Calculated properties

organosilicate glass (SiCOH) with one methyl group to three Si (modelled as Si30C10O55H30), one triplet O2 molecule, at one cell's lowest site, centred 2.75 Å from the nearest atom of the undisturbed glass, closest contact O to H 2.55 Å by r2SCAN+rVV10 (remark: not checked against measurements; the glass is a bond-switching model; the search can miss sites where the gas takes an electron or reacts) -> insertion energy (from the gas phase, negative when bound) -0.25 eV, E<sub>sol</sub>(with ZPE) − E<sub>sol</sub>(without ZPE) 0.02 eV
aqueous reaction of the HF<sub>2</sub>⁻ ion with Hf(OH)<sub>3</sub>-NHHf(OH)<sub>3</sub> (a model cluster for the oxidised surface of hafnium nitride) that breaks the Hf–N bond, 3 extra explicit H2O, [etchant] = 1 M, incoming ligand coordinates to the metal first by ωB97M-V/C-PCM//B3LYP-D4 (remark: this method missed its lab check; the metal has fewer neighbors than in many solids, so may react far more easily than its film; the metal may hold too few waters; ωB97M-V's barriers on metals are below measured ones; forms with a further bridge, which can be much lower, were left out) -> Gibbs free energy of activation ΔG‡ at 25 °C for the greatest climb from the reactants or any previously reached minimum (whether or not on the path) 99.1 kJ mol⁻¹, log10 of the Eyring rate constant per bond (s⁻¹) at 25 °C and 1 M etchant -4.6
non-crystalline SiO<sub>2</sub> with 4.1 surface OH groups per square nanometer, reaction O-H* + MoCl5 → O-MoCl4* + HCl at a full inhibitor layer of CF3COOH (bound by CF3COOH + OH* → C2O2F3* + H2O; 3.4 per nm²), A = 1.45 nm² per cell by rev-vdW-DF2//r2SCAN+rVV10 (remark: not checked against measurements; one patch of a glass that a learned potential made; the slab has a lower form) -> reaction energy between isolated reactants and isolated products 0.86 eV
intermediate of the gas-phase ligand exchange Ir(acac)(CO)2 + Si2H6 → IrH(CO)2 + CH3C(O)CHC(CH3)OSiH2SiH3, singlet, whose only reacting bonds are the old Ir-O and the new Ir-H; acac: acetylacetonate by ωB97X-D3(BJ) -> entropy difference ΔS vs. free reactants (298 K, 1 bar) -155.3 J/(mol K), Ir–Si distance for the extra bond between the two reactants 2.36 Å, Mayer bond order for the additional inter-reactant Ir-Si bond 0.89, Hirshfeld group charge Q of the atoms originating from the first reactant 0.19 e
amorphous InGaZnO<sub>4</sub> generated with a cooling rate of 3 K/ps, O atom (neighbours Ga at 1.88 Å (which has 4 O), Ga at 2.00 Å (5 O), In at 2.18 Å (5 O), In at 2.28 Å (5 O); 2.24 Å from the defect) at an O vacancy (charge 0; the missing O was bonded to 3 In; nearest metals In at 1.7 Å, In at 2.1 Å, In at 2.4 Å, Ga at 2.9 Å and Ga at 3.5 Å) by HSE06 ΔSCF on r2SCAN geometries (remark: not checked against measurements; a learned potential made the glass) -> oxygen 1s core-level binding energy minus its mean value in the film without defects 0.60 eV
Pca2₁ Hf<sub>0.25</sub>Zr<sub>0.75</sub>O<sub>2</sub> with 3.12% Ca on cation sites, compensated by vacancies on 1.56% of O sites, zero external stress, random alloy modelled by one Zr<sub>24</sub>Hf<sub>7</sub>CaO<sub>63</sub> SQS by r2SCAN+rVV10 -> mass density ρ 6.872 g cm⁻³, effective polar-mode frequency 303 cm-1
H-covered W(110) at a coverage of 28.3 H atoms/nm², starting from the clean surface, reaction 1/2 H2(g) → H(surface), surface area of 0.85 nm² per cell by RPBE//r2SCAN+rVV10 (remark: r2SCAN+rVV10 missed its lab check) -> avg. reaction energy, zero to current coverage -0.20 eV, mean reaction energy between 21.2 nm⁻² and this coverage 0.36 eV
arsenic dangling bond with two Ga back-bond neighbors near the interface between Al<sub>2</sub>O<sub>3</sub> and As-terminated GaAs(001), 0.7 Å into the GaAs from interface 1, the upper As-terminated (001) face of GaAs against Al2O3, total charge 0, reaction: among the atoms of As• + H2O, a step that breaks O-H and forms As-H and Al-O by r2SCAN+rVV10 (remark: one path at one site in one model; a more direct path may be much lower; the reactants have a lower arrangement; not checked against measurements) -> forward barrier height 0.37 eV